Relaxed structures from a DFT study of interstitial F in Ga7AlAs8 (F-43m)

They can include metastable forms and reference structures, such as a clean host or a free molecule. Learned potentials proposed many of the starting structures, and made any amorphous part.

A periodic cell (Al8As64FGa56, charge +1), relaxed in r2SCAN:
129
Lattice="-11.3396 0 11.3396 0 11.3396 11.3396 -11.3396 11.3396 0" pbc="T T T"
As -1.439 1.399 1.4
As -4.251 4.256 1.422
As -7.086 7.084 1.419
As -9.951 9.877 1.391
Ga -5.672 2.843 2.842
Ga -0.042 2.814 2.826
Ga -8.502 5.667 2.839
Ga -8.529 11.267 2.812
As -12.765 9.905 4.243
As -10.012 12.653 4.203
As -4.253 1.419 4.254
As -1.426 4.248 4.252
As -7.083 4.259 4.258
As -9.923 7.083 4.253
As -4.253 7.087 4.251
As -7.089 9.909 4.251
Ga -8.499 2.843 5.67
Ga -11.331 5.682 5.685
Al -5.671 5.681 5.667
Ga -0.015 5.666 5.666
Ga -14.147 8.523 5.693
Ga -8.511 8.501 5.674
Ga -16.998 11.35 5.683
Al -11.381 11.293 5.684
Ga -5.681 11.341 5.659
Ga -8.664 14.031 5.67
Ga -14.179 14.171 5.678
As -7.088 1.419 7.089
As -9.919 4.254 7.092
As -4.261 4.256 7.078
As -12.725 7.109 7.114
As -7.09 7.088 7.086
As -1.428 7.087 7.082
As -15.58 9.932 7.1
As -9.911 9.932 7.091
As -4.26 9.928 7.081
As -12.755 12.756 7.087
As -7.074 12.789 7.065
As -9.924 15.594 7.075
Ga -8.504 5.675 8.504
Ga -2.842 5.663 8.498
Ga -16.987 8.53 8.54
Ga -11.311 8.525 8.527
Ga -5.679 8.51 8.499
Ga -0.002 8.499 8.496
Ga -14.163 11.35 8.517
Ga -2.841 11.341 8.501
Ga -8.497 11.366 8.497
Ga -17.002 14.171 8.5
Ga -11.345 14.176 8.508
Ga -8.488 16.994 8.508
Ga -14.063 5.706 8.616
As -9.94 1.398 9.903
As -7.09 4.245 9.914
As -9.903 7.091 9.938
As -4.258 7.088 9.914
As -18.436 9.91 9.923
As -12.747 9.932 9.934
As -7.076 9.949 9.911
As -1.428 9.911 9.913
As -15.592 12.757 9.925
As -9.917 12.771 9.924
As -4.257 12.76 9.916
As -12.759 15.597 9.921
As -7.077 15.598 9.937
As -9.929 18.408 9.905
As -12.696 4.245 9.986
As -15.565 7.109 9.954
Ga -8.515 2.814 11.3
Ga -16.995 5.684 11.349
Ga -5.676 5.665 11.323
Ga -8.499 8.543 11.326
Ga -2.845 8.499 11.34
Al -16.992 11.297 11.303
Ga -0.012 11.325 11.329
Ga -11.337 11.356 11.342
Al -5.67 11.357 11.342
Ga -14.171 14.176 11.335
Ga -2.844 14.18 11.338
Al -11.344 17.007 11.334
Ga -8.509 19.815 11.325
Al -11.31 5.685 11.369
Ga -14.152 8.524 11.371
Ga -8.506 14.184 11.35
As -7.065 7.123 12.738
As -4.259 9.926 12.75
As -18.476 12.656 12.671
As -9.928 4.211 12.753
As -12.74 7.091 12.777
As -15.588 9.931 12.771
As -9.919 9.94 12.76
As -12.755 12.77 12.762
As -7.084 12.768 12.761
As -15.606 15.593 12.754
As -9.924 15.603 12.757
As -12.778 18.405 12.751
Ga -17.007 14.034 14.019
Ga -8.596 5.791 14.085
Ga -14.175 5.675 14.176
Ga -17.005 8.501 14.171
Ga -11.353 8.543 14.182
Ga -5.668 8.532 14.192
Ga -14.181 11.365 14.184
Ga -8.505 11.36 14.175
Ga -11.33 14.183 14.174
Ga -14.173 16.991 14.192
Ga -11.359 19.813 14.171
Ga -14.186 22.67 14.178
As -18.84 15.227 15.18
As -9.941 7.123 15.618
As -12.766 9.95 15.605
As -7.084 9.947 15.597
As -15.612 12.79 15.607
As -9.92 12.768 15.597
As -12.742 15.598 15.602
As -15.553 18.467 15.592
F -17.587 15.956 16.466
Ga -14.181 8.512 17.003
Ga -8.487 8.533 17.016
Al -11.337 11.358 17.013
Ga -14.166 14.212 17.029
Al -16.727 17.238 17.298
As -9.93 9.926 18.423
As -12.764 12.76 18.426
As -18.426 18.474 18.475
As -15.452 15.629 18.568
Ga -11.344 14.18 19.84
Ga -19.84 22.67 19.837
Ga -16.992 14.212 19.852

A periodic cell (Al8As64FGa56, charge +1), relaxed in r2SCAN with forces of up to 0.24 eV/Å left:
129
Lattice="-11.3396 0 11.3396 0 11.3396 11.3396 -11.3396 11.3396 0" pbc="T T T"
Ga -8.501 8.512 0.011
As -1.421 1.42 1.414
As -4.256 4.246 1.425
As -7.067 7.069 1.404
As -9.927 9.928 1.405
Ga -0.008 2.836 2.833
Ga -2.871 5.626 2.898
Ga -5.596 8.305 2.92
As -9.914 7.084 4.227
As -12.75 9.926 4.244
As -7.013 9.913 4.159
As -9.913 12.757 4.238
As -4.252 1.415 4.25
As -1.41 4.237 4.276
As -7.083 4.251 4.27
As -4.232 6.973 4.41
Ga -8.463 8.514 5.599
Al -11.34 11.352 5.65
Ga -8.51 2.842 5.677
Ga -2.85 2.83 5.682
Ga -2.811 8.483 5.735
Ga -11.333 17.003 5.686
Al -5.709 5.612 5.77
As -9.882 9.933 7.015
As -7.092 1.419 7.095
As -4.256 4.22 7.135
As -9.938 4.264 7.086
As -12.755 7.08 7.051
As -7.117 7.105 7.096
As -1.394 7.061 7.129
As -15.595 9.92 7.058
As -4.252 9.917 7.092
As -7.073 12.737 7.06
As -12.755 12.761 7.08
As -9.914 15.58 7.09
Ga -11.292 8.507 8.411
Ga -8.508 0.015 8.519
Ga -11.369 2.866 8.504
Ga -8.543 5.697 8.506
Ga -5.676 8.503 8.509
Ga -8.486 11.321 8.484
Ga -2.836 11.341 8.508
Ga -14.2 11.356 8.459
Ga -17.028 14.168 8.53
Ga -11.34 14.171 8.508
Ga -14.169 16.986 8.533
Ga -8.501 17.004 8.507
Ga -11.32 19.838 8.533
As -15.64 7.012 9.81
As -12.69 9.967 9.807
As -9.957 1.445 9.911
As -12.787 4.293 9.934
As -7.118 4.289 9.914
As -9.965 7.123 9.932
As -4.252 7.086 9.919
As -18.428 9.924 9.925
As -7.082 9.923 9.93
As -1.419 9.919 9.92
As -9.907 12.744 9.899
As -15.589 12.75 9.935
As -4.25 12.758 9.923
As -12.741 15.577 9.95
As -7.076 15.57 9.899
As -9.902 18.414 9.941
Ga -14.133 8.458 10.995
Ga -8.658 2.987 11.298
Ga -5.677 5.678 11.334
Al -11.452 5.783 11.344
Ga -8.505 8.511 11.339
Ga -2.838 8.505 11.34
Ga -11.313 11.341 11.334
Al -5.669 11.347 11.34
Al -17.251 11.574 11.252
Ga -8.497 14.165 11.33
Ga -2.84 14.176 11.339
Ga -5.673 16.977 11.334
Ga -14.178 14.172 11.356
Al -11.333 17.012 11.354
As -4.258 9.925 12.749
F -16.562 10.846 12.674
As -12.739 12.736 12.749
As -18.613 12.94 12.712
As -15.6 15.593 12.75
As -9.912 15.581 12.745
As -10.046 4.372 12.763
As -7.092 7.089 12.754
As -9.919 9.924 12.763
As -7.088 12.756 12.758
As -12.76 18.427 12.754
As -12.903 7.227 12.863
As -15.031 9.367 13.017
Ga -19.839 11.357 14.133
Ga -17.031 14.167 14.136
Ga -8.506 5.672 14.171
Ga -11.301 8.537 14.233
Ga -5.667 8.508 14.168
Ga -8.501 11.347 14.181
Ga -2.836 11.334 14.169
Ga -11.321 14.169 14.171
Ga -5.679 14.169 14.184
Ga -14.174 17.007 14.165
Ga -8.498 16.992 14.172
Ga -11.34 19.845 14.164
Ga -13.986 11.273 14.261
As -15.587 12.686 15.508
As -9.908 7.079 15.611
As -7.088 9.921 15.589
As -9.916 12.757 15.605
As -18.424 15.586 15.584
As -12.755 15.58 15.568
As -15.592 18.425 15.578
As -12.646 9.903 15.742
Ga -14.184 14.133 16.943
Ga -8.505 8.521 17.02
Ga -16.99 11.316 16.983
Ga -5.68 11.348 17.001
Ga -19.838 14.168 17
Al -17.017 17.018 16.988
Ga -11.336 17.004 16.981
Ga -14.169 19.841 16.981
Al -11.284 11.38 17.097
As -12.777 12.778 18.433
As -15.608 15.553 18.356
As -18.436 18.422 18.419
As -9.903 9.924 18.467
Ga -16.995 14.153 19.818
Ga -14.177 16.958 19.754
Ga -17.03 19.867 19.802
Ga -11.349 11.347 22.672

A periodic cell (Al8As64FGa56, charge +1), relaxed in r2SCAN:
129
Lattice="-11.3396 0 11.3396 0 11.3396 11.3396 -11.3396 11.3396 0" pbc="T T T"
Ga -5.681 5.68 0.008
As -1.401 1.415 1.411
As -4.26 4.24 1.402
As -7.094 7.096 1.422
As -9.923 9.924 1.421
Ga -2.826 0.011 2.817
Ga -11.356 8.527 2.837
Ga -8.532 5.727 2.856
Ga -5.635 2.955 2.965
As -1.415 4.248 4.249
As -4.254 7.079 4.239
As -4.257 1.408 4.258
As -7.134 4.321 4.313
As -9.95 7.123 4.277
As -12.772 9.939 4.257
As -7.091 9.925 4.254
As -9.926 12.754 4.254
Ga -5.68 0.007 5.686
Ga -8.523 2.859 5.717
Ga -11.356 5.686 5.683
Al -5.656 5.692 5.687
Ga -14.182 8.513 5.671
Ga -8.512 8.528 5.683
Al -11.343 11.345 5.67
Ga -14.166 14.175 5.673
Ga -11.336 17.005 5.667
As -7.094 1.426 7.096
As -4.253 4.249 7.08
As -9.946 4.274 7.113
As -12.771 7.098 7.099
As -7.099 7.077 7.067
As -1.411 7.082 7.079
As -15.597 9.927 7.093
As -9.93 9.942 7.101
As -4.23 9.903 7.053
As -12.756 12.754 7.09
As -7.083 12.755 7.074
As -9.918 15.587 7.087
Ga -5.645 8.451 8.443
Ga -11.351 2.837 8.518
Ga -5.667 2.841 8.508
Ga -14.185 5.671 8.513
Ga -8.506 5.681 8.514
Ga -17.018 8.509 8.511
Ga -11.341 8.513 8.51
Ga -19.848 11.338 8.509
Ga -14.18 11.348 8.51
Ga -8.483 11.345 8.5
Ga -11.337 14.173 8.503
Ga -5.669 14.151 8.499
Ga -14.164 16.994 8.491
Ga -8.501 17.002 8.507
As -7.076 9.84 9.842
As -4.144 12.744 9.816
As -9.924 1.421 9.921
As -12.764 4.26 9.931
As -7.093 4.254 9.92
As -15.6 7.09 9.929
As -9.928 7.094 9.928
As -4.241 7.071 9.906
As -18.429 9.928 9.927
As -12.762 9.927 9.927
As -1.393 9.908 9.901
As -15.598 12.76 9.927
As -9.917 12.752 9.938
As -12.755 15.588 9.921
As -7.083 15.576 9.941
As -9.917 18.422 9.923
Al -5.393 11.085 11.034
Al -11.339 5.672 11.34
Ga -19.849 8.511 11.337
Ga -14.181 8.509 11.346
Ga -8.483 8.488 11.335
Al -17.013 11.344 11.341
Ga -11.355 11.349 11.347
Ga -19.843 14.173 11.343
Ga -14.182 14.181 11.336
Ga -2.821 14.152 11.334
Ga -8.669 14.33 11.332
Ga -17.001 17 11.329
Al -11.388 17.057 11.322
Ga -14.15 19.824 11.317
F -6.428 12.226 11.863
As -12.76 7.083 12.749
As -9.924 9.916 12.739
As -9.923 4.254 12.751
As -7.084 7.069 12.752
As -15.598 9.927 12.757
As -4.212 9.883 12.755
As -18.425 12.757 12.756
As -12.768 12.766 12.761
As -15.592 15.595 12.762
As -10.023 15.695 12.805
As -12.769 18.443 12.763
As -7.504 13.155 13.173
Ga -14.171 5.662 14.168
Ga -17.009 8.511 14.176
Ga -11.342 8.491 14.17
Ga -5.677 8.492 14.157
Ga -19.844 11.346 14.174
Ga -14.18 11.338 14.175
Ga -22.669 14.176 14.174
Ga -17.013 14.173 14.174
Ga -11.394 14.202 14.192
Ga -19.846 16.998 14.175
Ga -14.19 17.026 14.176
Ga -8.618 11.273 14.288
As -9.919 7.083 15.588
As -12.747 9.926 15.577
As -7.078 9.915 15.6
As -15.591 12.76 15.592
As -9.966 12.807 15.632
As -18.423 15.594 15.592
As -12.79 15.615 15.616
As -15.605 18.438 15.597
Ga -14.156 8.488 16.978
Ga -17 11.333 17.001
Al -11.345 11.33 17.01
Ga -19.845 14.175 16.999
Ga -14.195 14.18 17.022
Al -17.015 17.013 17.009
Ga -19.846 19.831 17.017
As -9.915 9.928 18.417
As -12.728 12.771 18.393
As -15.609 15.601 18.438
As -18.423 18.422 18.432
Ga -14.099 11.312 19.764
Ga -22.656 19.832 19.827
Ga -22.671 22.671 22.669

A periodic cell (Al4As32FGa28, charge +1), relaxed in HSE06 with forces of up to 0.27 eV/Å left:
65
Lattice="0 11.3396 0 -11.3396 0 0 0 0 11.3396" pbc="T T T"
Al -11.327 5.673 0.013
Ga -2.822 8.515 0.006
As -7.131 1.36 1.35
As -1.444 1.405 1.387
As -9.924 4.202 1.392
As -4.248 4.262 1.388
As -7.07 7.106 1.369
As -1.418 7.079 1.416
As -9.948 9.9 1.385
As -4.252 9.923 1.415
Ga -5.63 2.735 2.695
Ga -8.59 5.782 2.728
Ga -2.852 0.012 2.831
Ga -0.037 2.804 2.808
Ga -2.828 5.659 2.829
Ga -5.681 8.52 2.824
Ga -0.016 8.507 2.829
Ga -8.537 11.3 2.802
As -7.503 3.879 3.834
As -10.051 1.287 4.204
As -1.409 4.246 4.232
As -4.251 7.095 4.225
As -7.089 9.937 4.232
As -1.455 9.906 4.233
As -4.265 1.443 4.262
As -9.933 7.105 4.27
F -6.468 4.629 5.323
Ga -8.692 2.664 5.645
Ga -5.676 0.001 5.655
Ga -2.822 2.861 5.666
Ga -0.015 5.666 5.659
Ga -8.489 8.531 5.657
Ga -2.841 8.504 5.657
Al -0.066 11.265 5.686
Al -5.417 5.892 5.957
As -7.09 1.44 7.043
As -9.921 4.248 7.047
As -1.426 1.413 7.066
As -1.407 7.102 7.08
As -7.087 7.168 7.142
As -9.917 9.917 7.081
As -4.248 9.936 7.071
As -4.129 4.269 7.194
Ga -8.503 0.019 8.473
Ga -2.837 0.01 8.495
Ga -0.002 2.832 8.474
Ga -5.668 2.854 8.485
Ga -8.494 5.663 8.481
Ga -11.327 8.506 8.502
Ga -5.653 8.562 8.536
Ga -2.74 5.697 8.582
As -9.942 1.407 9.887
As -4.278 1.406 9.902
As -7.085 4.257 9.903
As -9.923 7.063 9.906
As -4.233 7.11 9.923
As -7.103 9.947 9.912
As -1.424 9.92 9.902
As -1.366 4.234 9.956
Ga -8.509 2.816 11.275
Ga -2.849 2.822 11.306
Ga -5.659 5.673 11.305
Ga -8.519 8.507 11.3
Al -5.664 11.312 11.319
Ga -0.014 11.334 11.316

A periodic cell (Al4As32FGa28, net moment 1 μB), relaxed in HSE06 with forces of up to 0.42 eV/Å left:
65
Lattice="0 11.3396 0 -11.3396 0 0 0 0 11.3396" pbc="T T T"
Ga -2.826 8.522 0.015
As -7.089 1.345 1.334
As -1.438 1.409 1.394
As -9.98 4.256 1.352
As -4.246 4.255 1.394
As -7.081 7.104 1.385
As -1.425 7.083 1.418
As -9.937 9.907 1.39
As -4.256 9.923 1.424
Ga -5.645 2.758 2.731
Ga -8.582 5.733 2.739
Ga -2.846 0.012 2.837
Ga -0.005 2.812 2.805
Ga -2.837 5.664 2.837
Ga -5.679 8.51 2.836
Ga -0.005 8.503 2.828
Ga -8.53 11.334 2.802
As -7.669 3.702 3.633
As -10.036 1.302 4.235
As -1.396 4.253 4.229
As -4.259 7.087 4.25
As -7.086 9.95 4.231
As -1.458 9.889 4.235
As -4.249 1.448 4.261
As -9.919 7.104 4.261
F -6.476 4.632 5.357
Ga -8.625 2.72 5.635
Ga -5.667 0.013 5.658
Ga -2.809 2.865 5.668
Ga 0.001 5.672 5.662
Ga -8.483 8.533 5.655
Ga -2.848 8.497 5.664
Al -0.068 11.268 5.668
Al -5.459 5.846 5.953
As -7.082 1.443 7.056
As -1.413 1.414 7.068
As -9.908 4.255 7.057
As -1.399 7.106 7.086
As -7.084 7.176 7.146
As -9.916 9.929 7.07
As -4.246 9.94 7.082
As -4.118 4.269 7.193
Ga -8.501 0.024 8.474
Ga -2.831 0.018 8.499
Ga -11.328 2.837 8.475
Ga -5.659 2.861 8.487
Ga -8.487 5.671 8.489
Ga -11.318 8.518 8.499
Ga -5.653 8.552 8.536
Ga -2.752 5.698 8.571
As -9.926 1.419 9.9
As -4.278 1.404 9.908
As -1.388 4.232 9.93
As -7.086 4.252 9.916
As -9.93 7.068 9.906
As -4.231 7.108 9.934
As -7.105 9.933 9.9
As -1.419 9.923 9.909
Ga -0.005 0.002 11.32
Ga -8.512 2.829 11.323
Ga -2.846 2.824 11.311
Ga -5.664 5.674 11.321
Al -0.032 5.677 11.316
Ga -8.516 8.503 11.306
Al -5.668 11.289 11.302

A periodic cell (Al4As32FGa28, charge -1), relaxed in HSE06 with forces of up to 0.31 eV/Å left:
65
Lattice="0 11.3396 0 -11.3396 0 0 0 0 11.3396" pbc="T T T"
Al -5.896 11.112 0.229
F -6.944 10.066 1.276
As -1.405 1.446 1.409
As -7.101 1.552 1.437
As -9.934 4.276 1.425
As -4.221 4.268 1.413
As -7.066 7.079 1.4
As -1.392 7.073 1.422
As -9.93 9.941 1.401
As -4.116 9.909 1.435
Ga -8.472 0.03 2.807
Ga -2.776 0.013 2.846
Ga -11.325 2.839 2.846
Ga -5.656 2.893 2.845
Ga -8.486 5.686 2.819
Ga -2.828 5.687 2.849
Ga -11.323 8.521 2.82
Ga -5.638 8.536 2.805
As -4.247 1.423 4.239
As -9.913 7.095 4.247
As -9.933 1.409 4.27
As -7.091 4.275 4.266
As -1.417 4.251 4.257
As -4.262 7.076 4.272
As -7.065 9.942 4.263
As -1.39 9.922 4.267
Ga -5.66 0.008 5.678
Al -0.013 0.009 5.689
Ga -8.513 2.842 5.661
Ga -2.838 2.832 5.679
Ga -11.335 5.676 5.665
Al -5.662 5.652 5.687
Ga -8.485 8.522 5.655
Ga -2.824 8.496 5.658
As -7.077 1.446 7.078
As -1.44 1.409 7.112
As -4.261 4.23 7.112
As -9.926 4.255 7.091
As -7.088 7.076 7.065
As -1.416 7.082 7.092
As -9.932 9.918 7.065
As -4.223 9.928 7.075
Ga -8.514 0.013 8.45
Ga -0.006 2.831 8.509
Ga -8.511 5.685 8.501
Ga -2.837 5.66 8.511
Ga -11.326 8.498 8.502
Ga -5.658 8.496 8.451
Ga -2.889 0.03 8.56
Ga -5.636 2.78 8.562
As -7.103 9.908 9.788
As -9.905 1.425 9.921
As -1.437 4.229 9.934
As -7.077 4.265 9.896
As -9.934 7.075 9.932
As -4.245 7.102 9.919
As -1.405 9.932 9.899
As -4.381 1.285 10.054
Ga -0.003 0.008 11.334
Ga -2.89 2.781 11.309
Ga -8.511 2.893 11.332
Ga -5.66 5.664 11.334
Al -0.012 5.655 11.333
Ga -8.471 8.538 11.312
Ga -2.778 8.495 11.332

A periodic cell (Al4As32FGa28, charge +1), relaxed in DD-RSH-CAM with forces of up to 0.23 eV/Å left:
65
Lattice="0 11.3396 0 -11.3396 0 0 0 0 11.3396" pbc="T T T"
Al -11.327 5.663 0.016
Ga -2.819 8.518 0.011
As -7.128 1.358 1.347
As -1.445 1.402 1.387
As -9.921 4.202 1.402
As -4.248 4.264 1.383
As -7.07 7.117 1.372
As -1.411 7.076 1.412
As -9.943 9.895 1.382
As -4.249 9.932 1.415
Ga -5.629 2.738 2.693
Ga -8.588 5.79 2.733
Ga -2.852 0.016 2.84
Ga -0.038 2.802 2.811
Ga -2.828 5.658 2.823
Ga -5.676 8.522 2.824
Ga -0.018 8.51 2.828
Ga -8.539 11.303 2.802
As -7.497 3.884 3.85
As -10.058 1.28 4.211
As -1.408 4.253 4.23
As -4.257 7.084 4.226
As -7.089 9.937 4.226
As -1.458 9.902 4.239
As -4.27 1.448 4.261
As -9.933 7.115 4.27
F -6.466 4.632 5.299
Ga -5.679 0.002 5.652
Ga -8.695 2.662 5.651
Ga -2.819 2.861 5.661
Ga -0.008 5.666 5.658
Ga -8.487 8.535 5.657
Ga -2.848 8.498 5.659
Al -0.075 11.264 5.691
Al -5.43 5.875 5.946
As -7.09 1.443 7.043
As -1.427 1.417 7.069
As -9.917 4.25 7.054
As -1.406 7.098 7.074
As -7.085 7.163 7.136
As -9.919 9.924 7.077
As -4.254 9.935 7.068
As -4.124 4.27 7.189
Ga -8.501 0.02 8.473
Ga -2.84 0.007 8.493
Ga -11.336 2.83 8.479
Ga -5.666 2.854 8.479
Ga -8.492 5.663 8.484
Ga -11.328 8.505 8.497
Ga -5.652 8.557 8.538
Ga -2.74 5.703 8.586
As -9.936 1.405 9.894
As -4.282 1.406 9.902
As -7.081 4.255 9.9
As -9.934 7.054 9.907
As -4.234 7.112 9.932
As -1.423 9.918 9.899
As -7.1 9.95 9.913
As -1.366 4.232 9.955
Ga -8.507 2.82 11.279
Ga -2.85 2.82 11.306
Ga -5.665 5.676 11.308
Ga -8.521 8.503 11.292
Al -5.662 11.312 11.318
Ga -0.014 11.33 11.317

A periodic cell (Al4As32FGa28, net moment 1 μB), relaxed in DD-RSH-CAM with forces of up to 0.49 eV/Å left:
65
Lattice="0 11.3396 0 -11.3396 0 0 0 0 11.3396" pbc="T T T"
Ga -2.824 8.524 0.017
As -7.088 1.346 1.335
As -1.435 1.408 1.397
As -9.977 4.258 1.352
As -4.244 4.258 1.392
As -7.079 7.11 1.386
As -1.42 7.083 1.414
As -9.937 9.908 1.393
As -4.258 9.929 1.42
Ga -5.638 2.756 2.729
Ga -8.584 5.741 2.737
Ga -2.85 0.016 2.84
Ga -0.006 2.817 2.808
Ga -2.836 5.664 2.835
Ga -5.675 8.51 2.836
Ga -0.006 8.503 2.83
Ga -8.528 11.336 2.805
As -7.665 3.703 3.631
As -10.044 1.298 4.236
As -1.397 4.26 4.233
As -7.083 9.947 4.23
As -1.461 9.89 4.234
As -4.247 1.453 4.268
As -9.911 7.114 4.265
As -4.273 7.068 4.253
F -6.488 4.62 5.366
Ga -8.626 2.719 5.632
Ga -5.669 0.015 5.658
Ga -2.806 2.867 5.672
Ga -11.331 5.676 5.659
Ga -8.479 8.538 5.662
Ga -2.854 8.489 5.657
Al -0.074 11.265 5.671
Al -5.482 5.82 5.942
As -1.408 1.415 7.072
As -7.081 1.451 7.054
As -9.9 4.256 7.054
As -1.4 7.104 7.077
As -7.079 7.173 7.145
As -9.917 9.938 7.072
As -4.247 9.937 7.073
As -4.117 4.274 7.193
Ga -8.494 0.03 8.473
Ga -2.833 0.015 8.494
Ga -11.316 2.836 8.474
Ga -5.655 2.861 8.486
Ga -8.488 5.674 8.489
Ga -11.319 8.516 8.493
Ga -5.65 8.554 8.539
Ga -2.747 5.703 8.576
As -9.922 1.416 9.906
As -4.279 1.4 9.911
As -1.386 4.223 9.927
As -7.083 4.256 9.911
As -9.941 7.062 9.91
As -4.232 7.111 9.937
As -7.109 9.934 9.903
As -1.42 9.922 9.903
Ga -8.507 2.834 11.323
Ga -2.848 2.82 11.313
Ga -5.665 5.676 11.321
Al -0.038 5.67 11.317
Ga -8.522 8.501 11.306
Al -5.671 11.288 11.302
Ga -0.007 11.338 11.318

A periodic cell (Al4As32FGa28, charge -1), relaxed in DD-RSH-CAM with forces of up to 0.63 eV/Å left:
65
Lattice="0 11.3396 0 -11.3396 0 0 0 0 11.3396" pbc="T T T"
Al -5.901 11.107 0.234
F -6.946 10.065 1.278
As -1.404 1.448 1.407
As -7.098 1.552 1.434
As -9.935 4.278 1.422
As -4.219 4.269 1.411
As -7.066 7.079 1.4
As -1.389 7.072 1.42
As -9.93 9.941 1.401
As -4.117 9.911 1.432
Ga -8.469 0.027 2.803
Ga -2.776 0.016 2.845
Ga -11.324 2.838 2.847
Ga -5.653 2.894 2.845
Ga -8.486 5.687 2.819
Ga -2.829 5.688 2.849
Ga -11.322 8.521 2.82
Ga -5.641 8.54 2.802
As -4.247 1.423 4.239
As -9.913 7.094 4.246
As -9.933 1.402 4.27
As -7.088 4.277 4.267
As -1.417 4.251 4.257
As -4.269 7.076 4.272
As -7.065 9.942 4.263
As -1.389 9.924 4.268
Ga -5.659 0.009 5.678
Al -0.014 0.009 5.69
Ga -8.513 2.841 5.66
Ga -2.838 2.832 5.679
Ga -11.335 5.676 5.665
Al -5.662 5.651 5.688
Ga -8.486 8.522 5.654
Ga -2.825 8.496 5.657
As -7.075 1.448 7.077
As -1.439 1.406 7.111
As -4.264 4.23 7.111
As -9.926 4.255 7.091
As -7.085 7.074 7.062
As -1.417 7.083 7.092
As -9.933 9.921 7.063
As -4.221 9.93 7.075
Ga -8.513 0.016 8.449
Ga -0.006 2.831 8.51
Ga -8.511 5.686 8.502
Ga -2.837 5.661 8.511
Ga -11.325 8.498 8.502
Ga -5.655 8.496 8.45
Ga -2.892 0.033 8.563
Ga -5.634 2.776 8.566
As -7.099 9.911 9.789
As -9.905 1.425 9.921
As -1.436 4.23 9.937
As -7.075 4.265 9.894
As -9.934 7.075 9.939
As -4.245 7.102 9.919
As -1.405 9.934 9.896
As -4.392 1.274 10.066
Ga -0.003 0.009 11.334
Ga -2.894 2.778 11.307
Ga -8.511 2.893 11.329
Ga -5.66 5.665 11.333
Al -0.013 5.654 11.333
Ga -8.468 8.541 11.315
Ga -2.777 8.495 11.329
